amorphous In-Ga oxide (In:Ga = 1:2), O atom (neighbours Ga at 1.84 Å (which has 4 O), Ga at 1.92 Å (5 O), Ga at 1.98 Å (6 O)), defect-free, quenched sample 4, 1 eV broadening, energy scale calibrated to ZnO's measured peak | r2SCAN with half a core hole (remark: not checked against measurements; a learned potential made the glass) | σ_peak (O K-edge absorption, 1st of 3 peaks): 1.18 Mb | absolute height of the 2nd of 3 peaks in the oxygen K-edge absorption spectrum: 0.90 Mb | photoabsorption cross-section σ at the 3rd of 3 O K-edge peaks: 0.56 Mb
amorphous Ga-Zn mixed oxide with a molar Ga-to-Zn ratio of 1:2, O atom (of a hydroxyl; neighbours Zn at 1.99 Å (which has 4 O), Zn at 2.01 Å (4 O), Zn at 2.03 Å (5 O); H at 0.985 Å; 0.99 Å from the defect) at interstitial H (charge +1; as a hydroxyl; nearest metals Zn at 2.4 Å, Zn at 2.4 Å, Zn at 2.4 Å, Ga at 2.6 Å and Zn at 2.8 Å), 1 eV broadening, energy scale calibrated to ZnO's measured peak | LAK with a full core hole on r2SCAN geometries (remark: not checked against measurements; a learned potential made the glass; includes a lasting rearrangement of the glass) | O K-edge XAS cross section at the maximum of the sole peak: 1.18 Mb
amorphous In-Zn mixed oxide with a molar In-to-Zn ratio of 1:5, O atom (neighbours Zn at 1.89 Å (which has 3 O), Zn at 1.98 Å (4 O), Zn at 2.13 Å (4 O), Zn at 2.15 Å (4 O); 1.61 Å from the defect) at an O vacancy (charge +2; the missing O was bonded to 4 Zn; nearest metals Zn at 1.9 Å, Zn at 1.9 Å, Zn at 2.1 Å, Zn at 2.3 Å and Zn at 3.4 Å), 1 eV broadening, energy scale calibrated to ZnO's measured peak | LAK with a full core hole on r2SCAN geometries (remark: not checked against measurements; a learned potential made the glass; includes a lasting rearrangement of the glass) | σ_peak (O K-edge absorption, 1st of 2 peaks): 1.09 Mb | absolute height of the 2nd of 2 peaks in the oxygen K-edge absorption spectrum: 0.46 Mb
amorphous In-Zn mixed oxide with a molar In-to-Zn ratio of 1:1, O atom (neighbours Zn at 1.89 Å (which has 4 O), Zn at 1.96 Å (5 O), In at 2.06 Å (5 O)), defect-free, quenched sample 5, 1 eV broadening, energy scale calibrated to ZnO's measured peak | r2SCAN with a full core hole (remark: not checked against measurements; a learned potential made the glass) | σ_peak (O K-edge absorption, 1st of 4 peaks): 0.80 Mb | absolute height of the 2nd of 4 peaks in the oxygen K-edge absorption spectrum: 0.92 Mb | photoabsorption cross-section σ at the 3rd of 4 O K-edge peaks: 0.47 Mb | σ_peak (O K-edge, peak 4 of 4): 0.50 Mb
amorphous phase of In-Ga-Zn-O with 5:1:6 cation stoichiometry, O atom (neighbours Zn at 1.90 Å (which has 3 O), Zn at 1.91 Å (3 O), Zn at 1.98 Å (5 O), In at 2.23 Å (5 O); 3.08 Å from the defect) at an O vacancy (charge +2; the missing O was bonded to 4 Zn; nearest metals Zn at 2.5 Å, Zn at 2.6 Å, Zn at 2.6 Å, Zn at 2.9 Å and Zn at 3.0 Å), 1 eV broadening, energy scale calibrated to ZnO's measured peak | LAK with a full core hole on r2SCAN geometries (remark: not checked against measurements; a learned potential made the glass) | σ_peak (O K-edge absorption, 1st of 4 peaks): 0.90 Mb | absolute height of the 2nd of 4 peaks in the oxygen K-edge absorption spectrum: 0.88 Mb | photoabsorption cross-section σ at the 3rd of 4 O K-edge peaks: 0.69 Mb | σ_peak (O K-edge, peak 4 of 4): 0.50 Mb
amorphous phase of In-Ga-Zn-O with 2:1:2 cation stoichiometry, O atom (neighbours Ga at 1.88 Å (which has 4 O), In at 2.06 Å (4 O), In at 2.23 Å (6 O); 1.68 Å from the defect) at an O vacancy (charge +2; the missing O was bonded to 1 In, 1 Ga and 1 Zn; nearest metals Ga at 1.9 Å, Zn at 2.0 Å, In at 2.6 Å, Ga at 3.3 Å and Ga at 3.3 Å), 1 eV broadening, energy scale calibrated to ZnO's measured peak | r2SCAN with half a core hole (remark: not checked against measurements; a learned potential made the glass; includes a lasting rearrangement of the glass) | σ_peak (O K-edge absorption, 1st of 2 peaks): 1.10 Mb | absolute height of the 2nd of 2 peaks in the oxygen K-edge absorption spectrum: 0.75 Mb
amorphous Ga-Zn oxide (Ga:Zn = 1:5), O atom (neighbours Zn at 1.95 Å (which has 5 O), Zn at 1.98 Å (4 O), Zn at 1.99 Å (4 O), Zn at 2.02 Å (4 O)), defect-free, quenched sample 3, 1 eV broadening, energy scale calibrated to ZnO's measured peak | r2SCAN with a full core hole (remark: not checked against measurements; a learned potential made the glass) | σ_peak (O K-edge absorption, 1st of 3 peaks): 0.95 Mb | absolute height of the 2nd of 3 peaks in the oxygen K-edge absorption spectrum: 0.71 Mb | photoabsorption cross-section σ at the 3rd of 3 O K-edge peaks: 0.42 Mb
amorphous InGaZnO4 of low density (4.75 g/cm³), O atom (neighbours Zn at 1.82 Å (which has 3 O), In at 2.10 Å (5 O), In at 2.23 Å (5 O); 3.91 Å from the defect) at an O vacancy (charge 0; the missing O was bonded to 3 In and 1 Ga; nearest metals In at 2.0 Å, Ga at 2.0 Å, In at 2.2 Å, In at 2.5 Å and Zn at 3.5 Å), 1 eV broadening, energy scale calibrated to ZnO's measured peak | r2SCAN with a full core hole (remark: not checked against measurements; a learned potential made the glass) | σ_peak (O K-edge absorption, 1st of 5 peaks): 0.74 Mb | absolute height of the 2nd of 5 peaks in the oxygen K-edge absorption spectrum: 0.70 Mb | photoabsorption cross-section σ at the 3rd of 5 O K-edge peaks: 0.61 Mb | σ_peak (O K-edge, peak 4 of 5): 0.44 Mb | σ_peak (O K-edge, peak 5 of 5): 0.48 Mb
amorphous phase of In-Ga-Zn-O with 3:2:1 cation stoichiometry, O atom (neighbours Ga at 1.85 Å (which has 4 O), In at 2.21 Å (5 O), In at 2.28 Å (6 O), In at 2.32 Å (6 O)), defect-free, quenched sample 2, 1 eV broadening, energy scale calibrated to ZnO's measured peak | r2SCAN with a full core hole (remark: not checked against measurements; a learned potential made the glass) | σ_peak (O K-edge absorption, 1st of 3 peaks): 1.12 Mb | absolute height of the 2nd of 3 peaks in the oxygen K-edge absorption spectrum: 1.13 Mb | photoabsorption cross-section σ at the 3rd of 3 O K-edge peaks: 0.72 Mb
amorphous In-Ga mixed oxide with a molar In-to-Ga ratio of 3:1, O atom (neighbours Ga at 1.85 Å (which has 4 O), In at 2.12 Å (5 O), In at 2.14 Å (7 O)), defect-free, quenched sample 5, 1 eV broadening, energy scale calibrated to ZnO's measured peak | r2SCAN with a full core hole (remark: not checked against measurements; a learned potential made the glass) | σ_peak (O K-edge absorption, 1st of 3 peaks): 1.12 Mb | absolute height of the 2nd of 3 peaks in the oxygen K-edge absorption spectrum: 0.73 Mb | photoabsorption cross-section σ at the 3rd of 3 O K-edge peaks: 0.68 Mb
amorphous In-Ga mixed oxide with a molar In-to-Ga ratio of 2:1, O atom (neighbours In at 2.08 Å (which has 5 O), In at 2.10 Å (6 O), In at 2.24 Å (6 O); 2.49 Å from the defect) at an O vacancy (charge 0; the missing O was bonded to 4 In; nearest metals In at 1.9 Å, In at 2.1 Å, In at 2.2 Å, In at 2.6 Å and In at 3.6 Å), 1 eV broadening, energy scale calibrated to ZnO's measured peak | LAK with a full core hole on r2SCAN geometries (remark: not checked against measurements; a learned potential made the glass; it may ionize in a larger cell) | σ_peak (O K-edge absorption, 1st of 3 peaks): 1.19 Mb | absolute height of the 2nd of 3 peaks in the oxygen K-edge absorption spectrum: 0.57 Mb | photoabsorption cross-section σ at the 3rd of 3 O K-edge peaks: 0.57 Mb
amorphous phase of In-Ga-Zn-O with 1:1:2 cation stoichiometry, O atom (neighbours Ga at 1.78 Å (which has 4 O), In at 2.05 Å (5 O), Zn at 2.10 Å (5 O)), defect-free, quenched sample 5, 1 eV broadening, energy scale calibrated to ZnO's measured peak | r2SCAN with a full core hole (remark: not checked against measurements; a learned potential made the glass) | σ_peak (O K-edge absorption, 1st of 5 peaks): 0.79 Mb | absolute height of the 2nd of 5 peaks in the oxygen K-edge absorption spectrum: 0.76 Mb | photoabsorption cross-section σ at the 3rd of 5 O K-edge peaks: 0.74 Mb | σ_peak (O K-edge, peak 4 of 5): 0.51 Mb | σ_peak (O K-edge, peak 5 of 5): 0.44 Mb
amorphous Ga-Zn mixed oxide with a molar Ga-to-Zn ratio of 2:1, O atom (neighbours Ga at 1.86 Å (which has 4 O), Ga at 1.87 Å (4 O), Ga at 1.88 Å (4 O)), defect-free, quenched sample 8, 1 eV broadening, energy scale calibrated to ZnO's measured peak | r2SCAN with half a core hole (remark: not checked against measurements; a learned potential made the glass) | O K-edge XAS cross section at the maximum of the sole peak: 1.49 Mb
amorphous phase of In-Ga-Zn-O with 1:2:1 cation stoichiometry, O atom (neighbours Ga at 1.82 Å (which has 4 O), Ga at 1.88 Å (4 O), Zn at 2.03 Å (5 O); 3.13 Å from the defect) at an O vacancy (charge 0; the missing O was bonded to 2 Ga and 1 Zn; nearest metals Ga at 1.6 Å, Ga at 1.9 Å, Zn at 2.6 Å, Ga at 3.0 Å and Ga at 3.1 Å), 1 eV broadening, energy scale calibrated to ZnO's measured peak | r2SCAN with half a core hole (remark: not checked against measurements; a learned potential made the glass) | σ_peak (O K-edge absorption, 1st of 2 peaks): 0.95 Mb | absolute height of the 2nd of 2 peaks in the oxygen K-edge absorption spectrum: 1.05 Mb
amorphous Ga-Zn mixed oxide with a molar Ga-to-Zn ratio of 5:1, O atom (neighbours Ga at 1.86 Å (which has 4 O), Ga at 1.86 Å (4 O), Ga at 1.95 Å (5 O)), defect-free, quenched sample 4, rearranged to a lower form, 1 eV broadening, energy scale calibrated to ZnO's measured peak | r2SCAN with a full core hole (remark: not checked against measurements; a learned potential made the glass) | σ_peak (O K-edge absorption, 1st of 4 peaks): 1.11 Mb | absolute height of the 2nd of 4 peaks in the oxygen K-edge absorption spectrum: 0.96 Mb | photoabsorption cross-section σ at the 3rd of 4 O K-edge peaks: 0.99 Mb | σ_peak (O K-edge, peak 4 of 4): 0.41 Mb
amorphous In-Ga-Zn oxide (In:Ga:Zn = 2:1:1), O atom (neighbours Ga at 1.87 Å (which has 4 O), Zn at 1.96 Å (4 O), In at 2.21 Å (6 O), In at 2.59 Å (6 O)), defect-free, quenched sample 7, 1 eV broadening, energy scale calibrated to ZnO's measured peak | LAK with a full core hole on r2SCAN geometries (remark: not checked against measurements; a learned potential made the glass) | σ_peak (O K-edge absorption, 1st of 3 peaks): 0.99 Mb | absolute height of the 2nd of 3 peaks in the oxygen K-edge absorption spectrum: 0.80 Mb | photoabsorption cross-section σ at the 3rd of 3 O K-edge peaks: 0.83 Mb
amorphous phase of In-Ga-Zn-O with 3:1:1 cation stoichiometry, O atom (of a hydroxyl; neighbours In at 2.20 Å (which has 5 O), In at 2.22 Å (5 O), In at 2.40 Å (6 O); H at 1.003 Å; 1.0 Å from the defect) at interstitial H (charge +1; as a hydroxyl; nearest metals In at 2.6 Å, Ga at 2.7 Å, In at 2.7 Å, In at 2.8 Å and In at 2.8 Å), 1 eV broadening, energy scale calibrated to ZnO's measured peak | r2SCAN with a full core hole (remark: not checked against measurements; a learned potential made the glass) | σ_peak (O K-edge absorption, 1st of 4 peaks): 0.70 Mb | absolute height of the 2nd of 4 peaks in the oxygen K-edge absorption spectrum: 0.59 Mb | photoabsorption cross-section σ at the 3rd of 4 O K-edge peaks: 1.37 Mb | σ_peak (O K-edge, peak 4 of 4): 0.39 Mb
amorphous In-Zn oxide (In:Zn = 1:3), O atom (neighbours Zn at 1.88 Å (which has 3 O), Zn at 1.95 Å (4 O), In at 2.10 Å (5 O)), defect-free, quenched sample 6, 1 eV broadening, energy scale calibrated to ZnO's measured peak | r2SCAN with a full core hole (remark: not checked against measurements; a learned potential made the glass) | σ_peak (O K-edge absorption, 1st of 4 peaks): 0.77 Mb | absolute height of the 2nd of 4 peaks in the oxygen K-edge absorption spectrum: 0.82 Mb | photoabsorption cross-section σ at the 3rd of 4 O K-edge peaks: 0.88 Mb | σ_peak (O K-edge, peak 4 of 4): 0.48 Mb
amorphous In-Ga-Zn oxide (In:Ga:Zn = 4:1:1), O atom (of a hydroxyl; neighbours Ga at 2.12 Å (which has 5 O), In at 2.19 Å (6 O), In at 2.29 Å (6 O); H at 0.986 Å; 0.99 Å from the defect) at interstitial H (charge +1; as a hydroxyl; nearest metals Ga at 2.7 Å, Ga at 2.7 Å, In at 2.8 Å, In at 2.8 Å and In at 3.0 Å), 1 eV broadening, energy scale calibrated to ZnO's measured peak | LAK with a full core hole on r2SCAN geometries (remark: not checked against measurements; a learned potential made the glass) | σ_peak (O K-edge absorption, 1st of 2 peaks): 0.81 Mb | absolute height of the 2nd of 2 peaks in the oxygen K-edge absorption spectrum: 1.19 Mb
amorphous In-Ga oxide (In:Ga = 1:1), O atom (neighbours Ga at 1.86 Å (which has 4 O), In at 2.12 Å (5 O), In at 2.14 Å (5 O); 2.19 Å from the defect) at an O vacancy (charge +2; the missing O was bonded to 1 In and 2 Ga; nearest metals Ga at 1.8 Å, Ga at 2.3 Å, In at 2.5 Å, In at 3.1 Å and In at 3.4 Å), 1 eV broadening, energy scale calibrated to ZnO's measured peak | r2SCAN with a full core hole (remark: not checked against measurements; a learned potential made the glass) | σ_peak (O K-edge absorption, 1st of 2 peaks): 1.05 Mb | absolute height of the 2nd of 2 peaks in the oxygen K-edge absorption spectrum: 0.42 Mb
amorphous In-Zn mixed oxide with a molar In-to-Zn ratio of 2:1, O atom (neighbours Zn at 1.93 Å (which has 4 O), Zn at 2.12 Å (4 O), In at 2.12 Å (5 O), In at 2.24 Å (6 O)), defect-free, quenched sample 6, 1 eV broadening, energy scale calibrated to ZnO's measured peak | r2SCAN with half a core hole (remark: not checked against measurements; a learned potential made the glass) | σ_peak (O K-edge absorption, 1st of 3 peaks): 1.31 Mb | absolute height of the 2nd of 3 peaks in the oxygen K-edge absorption spectrum: 0.99 Mb | photoabsorption cross-section σ at the 3rd of 3 O K-edge peaks: 0.74 Mb
amorphous phase of In-Ga-Zn-O with 2:1:3 cation stoichiometry, O atom (of a hydroxyl; neighbours Zn at 2.06 Å (which has 4 O), In at 2.28 Å (5 O), In at 2.38 Å (5 O); H at 0.981 Å; 0.98 Å from the defect) at interstitial H (charge +1; as a hydroxyl; nearest metals Zn at 2.4 Å, In at 2.7 Å, In at 2.7 Å, Zn at 2.9 Å and Zn at 3.0 Å), 1 eV broadening, energy scale calibrated to ZnO's measured peak | LAK with a full core hole on r2SCAN geometries (remark: not checked against measurements; a learned potential made the glass) | σ_peak (O K-edge absorption, 1st of 2 peaks): 1.17 Mb | absolute height of the 2nd of 2 peaks in the oxygen K-edge absorption spectrum: 1.19 Mb
amorphous Ga-Zn mixed oxide with a molar Ga-to-Zn ratio of 1:1, O atom (neighbours Ga at 1.84 Å (which has 4 O), Ga at 1.96 Å (5 O), Zn at 2.02 Å (4 O); 1.92 Å from the defect) at an O vacancy (charge +2; the missing O was bonded to 2 Ga and 1 Zn; nearest metals Ga at 1.9 Å, Ga at 2.0 Å, Zn at 2.2 Å, Zn at 3.1 Å and Ga at 3.2 Å), 1 eV broadening, energy scale calibrated to ZnO's measured peak | r2SCAN with half a core hole (remark: not checked against measurements; a learned potential made the glass) | σ_peak (O K-edge absorption, 1st of 3 peaks): 1.17 Mb | absolute height of the 2nd of 3 peaks in the oxygen K-edge absorption spectrum: 1.06 Mb | photoabsorption cross-section σ at the 3rd of 3 O K-edge peaks: 0.52 Mb
amorphous phase of In-Ga-Zn-O with 1:3:2 cation stoichiometry, O atom (neighbours Ga at 1.86 Å (which has 4 O), Ga at 1.91 Å (4 O), Ga at 1.93 Å (4 O)), defect-free, quenched sample 5, 1 eV broadening, energy scale calibrated to ZnO's measured peak | r2SCAN with half a core hole (remark: not checked against measurements; a learned potential made the glass) | O K-edge XAS cross section at the maximum of the sole peak: 1.38 Mb